Computed values

| Formula | Space group | System | Theory | Result |
|---|---|---|---|---|
| BiO₆Ti₂Y | I4mm, no. 107 | - | DFT (PBEsol) | average DOS within approximately ±0.2 eV of the Fermi level 0.311 states/eV per atom; degree of spin polarisation around EF 59.49 %; largest local magnetic moment (spin contribution) 0.735 μ_B |
| TiB | Pnma | +4.5% uniaxial strain along [100], other dimensions held | BEEF-vdW | average DOS within approximately ±0.2 eV of the Fermi level 0.530 states/eV per atom; strain energy per atom 25.98 meV per atom; uniaxial normal stress (compression negative) 16.90 GPa |
| B2 PtTi | Pm-3m | at 16 GPa | r2SCAN meta-GGA | average DOS within approximately ±0.2 eV of the Fermi level 1.240 states/eV per atom; Fermi-surface average of vF 4.330 10⁵ m/s; elastic tensor component C11 227.0 GPa; elastic tensor component C12 290.3 GPa; elastic tensor component C44 69.77 GPa |
| CoGeNi₃Si₃ | R3, no. 146 | +3% (0001) biaxial strain | DFT-LDA | average DOS within approximately ±0.2 eV of the Fermi level 0.385 states/eV per atom |
| NbPtTa | Fmmm, no. 69 | - | HSEsol | average DOS within approximately ±0.2 eV of the Fermi level 0.566 states/eV per atom |
| In₂Sn₇ | P3̄1m, no. 162 | - | vdW-DF2 | average DOS within approximately ±0.2 eV of the Fermi level 0.478 states/eV per atom |
| A15 AuV₃ | - | +0.75% (111) biaxial strain | optB88-vdW | average DOS within approximately ±0.2 eV of the Fermi level 1.785 states/eV per atom |
| Ge₄LaNi₂Y | Amm2, no. 38 | +0.75% (001) biaxial strain | DFT (PBEsol) | average DOS within approximately ±0.2 eV of the Fermi level 0.445 states/eV per atom; strain energy per atom 0.830 meV per atom; mean in-plane normal stress in the tension-positive convention 1.050 GPa |
| CuGaPtSc | F4̄3m, no. 216 | - | OFR2 | average DOS within approximately ±0.2 eV of the Fermi level 0.462 states/eV per atom; Fermi-surface average of vF 5.795 10⁵ m/s |
| Cd₂Se₅Sn₂Zn | R3m, no. 160 | under an applied pressure of 4.5 GPa | vdW-DF2 | average DOS within approximately ±0.2 eV of the Fermi level 0.117 states/eV per atom |
| GeRu₅ | Cmmm, no. 65 | [001], [100] shear strain component = +1.5% | optPBE-vdW | average DOS within approximately ±0.2 eV of the Fermi level 1.097 states/eV per atom |
| ordered AuMg₀.₅Zn₀.₅ | P4/mmm, no. 123 | - | r2SCAN meta-GGA | average DOS within approximately ±0.2 eV of the Fermi level 0.233 states/eV per atom; Fermi-surface average of vF 13.31 10⁵ m/s |
| B2 HfRu | - | under uniaxial strain of +3% in the [111] direction | DFT (PBEsol) | average DOS within approximately ±0.2 eV of the Fermi level 0.235 states/eV per atom; Fermi-surface average of vF 6.940 10⁵ m/s; strain energy per atom 9.514 meV per atom; uniaxial normal stress (compression negative) 6.074 GPa |
| Mn6CN2 | P-31m | at 10 GPa | optB88-vdW | average DOS within approximately ±0.2 eV of the Fermi level 0.967 states/eV per atom; degree of spin polarisation around EF 14.91 %; largest local magnetic moment (spin contribution) 1.644 μ_B |
| AuV₈ | I4/mmm, no. 139 | under uniaxial strain of +2% in the [001] direction | r2SCAN meta-GGA | average DOS within approximately ±0.2 eV of the Fermi level 0.959 states/eV per atom; strain energy per atom 2.973 meV per atom; uniaxial normal stress (compression negative) 3.541 GPa |
| CrZnO2 | R-3m | on the lattice of MoZnO2 | DFT-LDA | average DOS within approximately ±0.2 eV of the Fermi level 0.578 states/eV per atom; Fermi-surface average of vF 2.352 10⁵ m/s; degree of spin polarisation around EF 80.32 %; largest local magnetic moment (spin contribution) 2.267 μ_B |